| Compound | Space group | Case | Functional | Density of states within about 0.4 eV of the Fermi level [states/eV per atom] |
|---|---|---|---|---|
| BiSbAs2 | Pm | Ge_As (next to 2 Bi and 4 Sb), 1/16 substitution | r2SCAN+SOC | 0.174 |